r²SCAN+rVV10 run on amorphous Si3N4 with 4.3 NH2 and 4.3 NH per nm², reaction N-H* + HfCpCl3 → N-HfCl3* + CpH (HfCpCl3 = trichloro(cyclopentadienyl)hafnium), 1.16 nm² cell (remark: not checked against measurements; its edge-sharing tetrahedra may be unusually reactive; one patch of a glass that a learned potential made; the slab has a lower form) finished: ΔE_rxn (separated reactants → adsorbed products) = -0.71 eV, ΔE_r for non-interacting reactants going to non-interacting products = -0.25 eV, gaseous product desorption energy = 0.47 eV
optB88-vdW//rev-vdW-DF2 run on Al(CH₃)Cl* fragmentation step giving AlCl* + CH₃* on a θ-CuAl₂(001) slab terminated by Al (remark: this method puts whole depositions too far uphill) finished: reaction energy for separately adsorbed reactants and products = 0.40 eV
HSE06-D3(BJ)//r²SCAN+rVV10 run on chlorine-passivated (2×1) reconstruction of the silicon (001) surface, outside the reaction site, reaction Cl* + H* → HCl(g) (recombinative desorption) at the two atoms of one dimer (Si-Cl and Si-H), 2.36 nm² slab cell (remark: not checked against measurements) finished: energy of reaction to the separated products = 2.99 eV, reaction energy, final state = products on the surface before desorption = 2.39 eV, ΔE_des of the gaseous product = 0.59 eV
RPBE//rev-vdW-DF2 run on ZnF(a) → Zn(a) + F(a) dissociation step on the Ru(0001) facet (remark: this method puts whole depositions too far uphill) finished: reaction energy for separately adsorbed reactants and products = 0.46 eV
r²SCAN+rVV10//rev-vdW-DF2 run on scission of N(CH₃)₂* into CH₃NCH₂* and H* on the (100) face of the δ phase of Ni₂Si terminated by Ni (axes b < a < c) (remark: not checked against measurements) finished: reaction energy for separately adsorbed reactants and products = 0.40 eV
optB88-vdW//rev-vdW-DF2 run on SiH₃Br* → SiH₂Br* + H* on the Si-terminated Mo₃Si(110) surface (remark: not checked against measurements) finished: reaction energy for separately adsorbed reactants and products = 0.24 eV
RPBE//rev-vdW-DF2 run on TiI* + H* → Ti* + HI* step on the Al-terminated (110) facet of Al₃Ti (remark: this method puts whole depositions too far uphill) finished: reaction energy for separately adsorbed reactants and products = 2.17 eV
optB88-vdW//rev-vdW-DF2 run on the reaction cyclo[C(CH)CCHCHCH]* → cyclo[C(CH)CCCHCH]* + H* on Si-terminated IrSi(011) (axes b < a < c) (remark: not checked against measurements) finished: reaction energy for separately adsorbed reactants and products = 0.17 eV
rev-vdW-DF2 run on N₂H₄(ads) → 2 NH₂(ads) on Mo(110) with 7.1 preadsorbed F atoms per nm², simulation cell of 1.12 nm² in the surface plane (remark: not checked against measurements; the layer rearranges into a higher form than its reference, and a lower one may exist) finished: reaction energy for separately adsorbed reactants and products = -2.07 eV
r²SCAN+rVV10//rev-vdW-DF2 run on the reaction CCN* → CN* + C* on Al/Ir-terminated IrAl(110) (remark: not checked against measurements) finished: reaction energy for separately adsorbed reactants and products = -0.20 eV
optB88-vdW//r²SCAN+rVV10 run on amorphous HfO₂ with 6.7 OH/nm², reaction O-H* + HfI4 → O-HfI3* + HI at a full inhibitor layer of bis(dimethylamino)dimethylsilane (bound by SiMe2(NMe2)2 + H* → SiC4H12N* + C2H7N; 1.7 per nm²), less one molecule per cell,, lateral cell area: 1.19 nm² (remark: not checked against measurements; one patch of a glass that a learned potential made; other bonds change too) finished: ΔE_rxn (separated reactants → adsorbed products) = -2.14 eV, ΔE_r for non-interacting reactants going to non-interacting products = -1.54 eV
HSE06-D3(BJ)//r²SCAN+rVV10 run on otherwise clean Ge(001)-2×1 under −1.5% in-plane strain, reaction PH2* → PH* + H* (decomposition of an adsorbed fragment; the group's H moves to a surface Ge atom that is two bonds from its site, and its P atom bonds to a surface Ge atom that is two bonds from its site) at the two atoms of one dimer (Ge-PH2 and Ge-H), 2.48 nm² slab cell (remark: not checked against measurements) finished: E_rxn to the product, at the best site located = 0.03 eV
rev-vdW-DF2//r²SCAN+rVV10 run on amorphous Al2O3 with 7.2 OH per nm², reaction O-[C4H12NSi]* + Mo(NtBu)2(NMe2)2 → O-Mo(NtBu)2(NMe2)* + [C4H12NSi]NMe2 (Mo(NtBu)2(NMe2)2 = bis(tert-butylimido)bis(dimethylamido)molybdenum) at a full inhibitor layer of bis(dimethylamino)dimethylsilane (bound by SiMe2(NMe2)2 + H* → SiC4H12N* + C2H7N; 1.8 per nm²), 1.11 nm² cell (remark: not checked against measurements; one patch of a glass that a learned potential made; the separated products may be too high; the slab has a lower form) finished: ΔE_r for non-interacting reactants going to non-interacting products = 0.42 eV
rev-vdW-DF2 run on O* + HBr* → Br* + OH* on W(110) (remark: not checked against measurements) finished: reaction energy for separately adsorbed reactants and products = -1.22 eV
HSE06-D3(BJ)//r²SCAN+rVV10 run on clean Si(001)-(2×1) under +1.5% biaxial strain, reaction P (adatom) + Si (top layer) → P (top layer) + Si (adatom) (an adatom's exchange into the top layer), 2.44 nm² slab cell (remark: not checked against measurements; a bare dimer is flat rather than buckled in some state; on this stretched face a flat dimer may be lower) finished: energy of the products relative to the reactants = 0.60 eV, E_rxn to the product, at the best site located = 0.32 eV
r²SCAN+rVV10 run on GaN(101̄0) with full NH₂ coverage of the surface Ga sites and full H coverage of the surface N sites (one per site), reaction N-H* + N-GaMe2* → (N)2GaMe* + CH4 (later ligand exchange; following N-H* + GaMe3 → N-GaMe2* + CH4; the grafted Ga is bonded to one N and one NH2 of the surface), 0.99 nm² slab cell (remark: not checked against measurements) finished: reaction energy to separated products at the most favorable site found = 0.59 eV